{"compound": "surface-bound CHC on the (111) facet of molybdenum", "system": "in-plane cell area 1.2 nm²", "method": "optB88-vdW//rev-vdW-DF2", "E_f per adsorbate at 10.0 nm⁻² (average, referenced to CH4(g) and H2(g)) [eV]": 2.37}
{"compound": "F/Rh(111) adlayer system with atomic F", "system": "in-plane cell area 1.01 nm²", "method": "r2SCAN+rVV10//rev-vdW-DF2", "remark": "the surface itself rearranges; the slab's lower magnetic state isn't used", "average formation energy per adsorbed species at 17.9 per square nanometre, relative to F2 in the gas phase [eV]": -2.01}
{"compound": "an adlayer of Me-amd on Ni-terminated δ-Ni2Si(100) (axes b < a < c)", "system": "1.57 nm² cell, Me-amd: N,N'-dimethylacetamidinate", "method": "RPBE//rev-vdW-DF2", "remark": "not checked against measurements", "average formation energy ΔE_form per adsorbed species at 0.6 adsorbates/nm², with gaseous CH4, NH3 and H2 as references [eV]": 4.82, "average formation energy ΔE_form per adsorbed species at 1.3 adsorbates/nm², with gaseous CH4, NH3 and H2 as references [eV]": 4.90, "average formation energy ΔE_form per adsorbed species at 1.9 adsorbates/nm², with gaseous CH4, NH3 and H2 as references [eV]": 5.00, "average formation energy ΔE_form per adsorbed species at 2.5 adsorbates/nm², with gaseous CH4, NH3 and H2 as references [eV]": 5.01, "average formation energy ΔE_form per adsorbed species at 3.2 adsorbates/nm², with gaseous CH4, NH3 and H2 as references [eV]": 5.26, "average formation energy ΔE_form per adsorbed species at 3.8 adsorbates/nm², with gaseous CH4, NH3 and H2 as references [eV]": 5.60}
{"compound": "Cl/Ir(111) adlayer system with atomic Cl", "system": "in-plane cell area 1.03 nm²", "method": "rev-vdW-DF2", "average formation energy per adsorbed species at 9.7 per square nanometre, relative to Cl2 in the gas phase [eV]": -1.48, "average formation energy per adsorbed species at 10.7 per square nanometre, relative to Cl2 in the gas phase [eV]": -1.38, "average formation energy per adsorbed species at 11.6 per square nanometre, relative to Cl2 in the gas phase [eV]": -1.28, "average formation energy per adsorbed species at 15.5 per square nanometre, relative to Cl2 in the gas phase [eV]": -0.78}
{"compound": "Me-amd-covered Ru(10-15)", "system": "1.69 nm² cell, Me-amd: N,N'-dimethylacetamidinate", "method": "r2SCAN+rVV10//rev-vdW-DF2", "remark": "not checked against measurements", "average formation energy ΔE_form per adsorbed species at 4.1 adsorbates/nm², with gaseous CH4, NH3 and H2 as references [eV]": 3.37}
{"compound": "adlayer of iPr-amd on Ni/Si-terminated NiSi(010) (axes b < a < c)", "system": "1.73 nm² cell, iPr-amd: N,N'-diisopropylacetamidinate", "method": "optB88-vdW//rev-vdW-DF2", "remark": "not checked against measurements; a forced packing, past saturation", "average formation energy ΔE_form per adsorbed species at 2.3 adsorbates/nm², with gaseous CH4, NH3 and H2 as references [eV]": 5.52}
{"compound": "an adlayer of NH2 on W(110)", "system": "1.14 nm² cell", "method": "optB88-vdW//rev-vdW-DF2", "E_f per adsorbate at 0.9 nm⁻² (average, referenced to NH3(g) and H2(g)) [eV]": -1.36, "E_f per adsorbate at 3.5 nm⁻² (average, referenced to NH3(g) and H2(g)) [eV]": -1.36, "E_f per adsorbate at 5.3 nm⁻² (average, referenced to NH3(g) and H2(g)) [eV]": -1.34, "E_f per adsorbate at 7.0 nm⁻² (average, referenced to NH3(g) and H2(g)) [eV]": -1.34, "E_f per adsorbate at 7.9 nm⁻² (average, referenced to NH3(g) and H2(g)) [eV]": -1.22, "E_f per adsorbate at 8.8 nm⁻² (average, referenced to NH3(g) and H2(g)) [eV]": -1.13}
{"compound": "layer of adsorbed NH2 on N-terminated ε-TaN(10-11)", "system": "in-plane cell area 1.12 nm²", "method": "RPBE//rev-vdW-DF2", "remark": "not checked against measurements; lies above a mixture of thinner and denser layers in rev-vdW-DF2", "E_f per adsorbate at 5.4 nm⁻² (average, referenced to NH3(g) and H2(g)) [eV]": -1.04}
{"compound": "CH adsorbed on Al/Sc-terminated Al3Sc(111)", "system": "in-plane cell area 1.16 nm²", "method": "r2SCAN+rVV10//rev-vdW-DF2", "remark": "not checked against measurements; may be too high, as it was run without spin", "E_f per adsorbate at 0.9 nm⁻² (average, referenced to CH4(g) and H2(g)) [eV]": 1.43, "E_f per adsorbate at 3.4 nm⁻² (average, referenced to CH4(g) and H2(g)) [eV]": 1.19}
{"compound": "CH/NiSi2(111) adlayer system with Si termination", "system": "in-plane cell area 1.15 nm²", "method": "RPBE//rev-vdW-DF2", "remark": "not checked against measurements", "E_f per adsorbate at 0.9 nm⁻² (average, referenced to CH4(g) and H2(g)) [eV]": 2.16}
{"compound": "CH3O adlayer/HfSi(210) (Si-terminated, b < c < a)", "system": "in-plane cell area 1.07 nm²", "method": "optB88-vdW//rev-vdW-DF2", "remark": "not checked against measurements; the surface itself rearranges; lies above a mixture of thinner and denser layers in rev-vdW-DF2; may be far too high, as forms that rebuild the surface were set aside", "average formation energy ΔE_form per adsorbed species at 13.1 adsorbates/nm², with gaseous CH4, H2O and H2 as references [eV]": 0.64}
{"compound": "an adlayer of CH3CH(CH3)O on Si-terminated C49-TiSi2(021) (axes a < c < b)", "system": "1.36 nm² cell", "method": "rev-vdW-DF2", "remark": "not checked against measurements", "average formation energy ΔE_form per adsorbed species at 0.7 adsorbates/nm², with gaseous CH4, H2O and H2 as references [eV]": 0.44, "average formation energy ΔE_form per adsorbed species at 1.5 adsorbates/nm², with gaseous CH4, H2O and H2 as references [eV]": 0.47, "average formation energy ΔE_form per adsorbed species at 2.2 adsorbates/nm², with gaseous CH4, H2O and H2 as references [eV]": 0.52, "average formation energy ΔE_form per adsorbed species at 2.9 adsorbates/nm², with gaseous CH4, H2O and H2 as references [eV]": 0.64, "average formation energy ΔE_form per adsorbed species at 3.7 adsorbates/nm², with gaseous CH4, H2O and H2 as references [eV]": 0.72, "average formation energy ΔE_form per adsorbed species at 4.4 adsorbates/nm², with gaseous CH4, H2O and H2 as references [eV]": 0.88}
{"compound": "adlayer of TaCp on Si-terminated TaSi2(10-12)", "system": "in-plane cell area 2.04 nm²", "method": "RPBE//rev-vdW-DF2", "remark": "not checked against measurements", "E_form per adsorbate (mean, 0.5 nm⁻², reference states Ta(s), CH4(g), H2(g)) [eV]": 4.70, "E_form per adsorbate (mean, 1.0 nm⁻², reference states Ta(s), CH4(g), H2(g)) [eV]": 4.72, "E_form per adsorbate (mean, 1.5 nm⁻², reference states Ta(s), CH4(g), H2(g)) [eV]": 4.94}
{"compound": "SiCl on Si-terminated t-WSi2(112)", "system": "in-plane cell area 1.24 nm²", "method": "rev-vdW-DF2", "remark": "not checked against measurements; the surface itself rearranges", "average formation energy ΔE_form per adsorbed species at 6.4 adsorbates/nm², with gaseous SiH4, HCl and H2 as references [eV]": -1.25, "average formation energy ΔE_form per adsorbed species at 10.5 adsorbates/nm², with gaseous SiH4, HCl and H2 as references [eV]": -0.99}
{"compound": "F-covered Mo3Si(110) surface with Si termination (atomic F adlayer)", "system": "in-plane cell area 1.35 nm²", "method": "optB88-vdW//rev-vdW-DF2", "remark": "not checked against measurements", "average formation energy per adsorbed species at 0.7 per square nanometre, relative to F2 in the gas phase [eV]": -3.97, "average formation energy per adsorbed species at 3.0 per square nanometre, relative to F2 in the gas phase [eV]": -3.94, "average formation energy per adsorbed species at 5.9 per square nanometre, relative to F2 in the gas phase [eV]": -3.90}
{"compound": "acac adlayer on mixed Al/Ir-terminated IrAl(110)", "system": "1.02 nm² cell, acac: acetylacetonate", "method": "r2SCAN+rVV10//rev-vdW-DF2", "remark": "not checked against measurements; the surface itself rearranges", "average formation energy ΔE_form per adsorbed species at 2.9 adsorbates/nm², with gaseous CH4, H2O and H2 as references [eV]": 4.47}
{"compound": "F-covered CoSi2(111) surface with Si termination (atomic F adlayer)", "system": "in-plane cell area 1.12 nm²", "method": "r2SCAN+rVV10//rev-vdW-DF2", "remark": "not checked against measurements", "average formation energy per adsorbed species at 0.9 per square nanometre, relative to F2 in the gas phase [eV]": -4.02}
{"compound": "Si/Ni(111) adlayer system with atomic Si", "system": "in-plane cell area 0.85 nm²", "method": "r2SCAN+rVV10//rev-vdW-DF2", "remark": "not checked against measurements", "E_f per adsorbate at 1.2 nm⁻² (average, referenced to SiH4(g) and H2(g)) [eV]": -0.66, "E_f per adsorbate at 11.8 nm⁻² (average, referenced to SiH4(g) and H2(g)) [eV]": -1.00, "E_f per adsorbate at 13.0 nm⁻² (average, referenced to SiH4(g) and H2(g)) [eV]": -0.94, "E_f per adsorbate at 14.2 nm⁻² (average, referenced to SiH4(g) and H2(g)) [eV]": -0.91, "E_f per adsorbate at 18.9 nm⁻² (average, referenced to SiH4(g) and H2(g)) [eV]": -0.57}
{"compound": "an adlayer of TaCp on Al-terminated Al3Ta(110)", "system": "1.86 nm² cell", "method": "optB88-vdW//rev-vdW-DF2", "remark": "not checked against measurements; lies above a mixture of thinner and denser layers in rev-vdW-DF2; the program warned about an electronic state", "E_form per adsorbate (mean, 3.2 nm⁻², reference states Ta(s), CH4(g), H2(g)) [eV]": 4.87}
{"compound": "Si-terminated hexagonal MoSi2(10-11) with an adsorbed layer of OH", "system": "in-plane cell area 1.07 nm²", "method": "r2SCAN+rVV10//rev-vdW-DF2", "remark": "not checked against measurements; lies above a mixture of thinner and denser layers in rev-vdW-DF2", "E_f per adsorbate at 5.6 nm⁻² (average, referenced to H2O(g) and H2(g)) [eV]": -1.21}
{"compound": "F-covered RuAl(100) surface with Al termination (atomic F adlayer)", "system": "in-plane cell area 1.07 nm²", "method": "optB88-vdW//rev-vdW-DF2", "remark": "not checked against measurements; the surface itself rearranges", "average formation energy per adsorbed species at 11.2 per square nanometre, relative to F2 in the gas phase [eV]": -4.41, "average formation energy per adsorbed species at 13.0 per square nanometre, relative to F2 in the gas phase [eV]": -4.35, "average formation energy per adsorbed species at 14.9 per square nanometre, relative to F2 in the gas phase [eV]": -4.27}
{"compound": "an adlayer of acac on Al/Ni-terminated NiAl(110)", "system": "1.64 nm² cell, acac: acetylacetonate", "method": "optB88-vdW//rev-vdW-DF2", "remark": "not checked against measurements", "average formation energy ΔE_form per adsorbed species at 4.3 adsorbates/nm², with gaseous CH4, H2O and H2 as references [eV]": 4.20}
{"compound": "adlayer of CoCp on Co(0001)", "system": "in-plane cell area 1.33 nm²", "method": "r2SCAN+rVV10//rev-vdW-DF2", "remark": "not checked against measurements; at best metastable in rev-vdW-DF2; its magnetic state may differ from rev-vdW-DF2's", "E_form per adsorbate (mean, 3.8 nm⁻², reference states Co(s), CH4(g), H2(g)) [eV]": 5.98}
{"compound": "adlayer of atomic Si on Si-terminated MnP-type RhSi(011) (axes b < a < c)", "system": "in-plane cell area 1.58 nm²", "method": "r2SCAN+rVV10//rev-vdW-DF2", "remark": "not checked against measurements", "E_f per adsorbate at 16.4 nm⁻² (average, referenced to SiH4(g) and H2(g)) [eV]": -0.20, "E_f per adsorbate at 17.7 nm⁻² (average, referenced to SiH4(g) and H2(g)) [eV]": -0.14}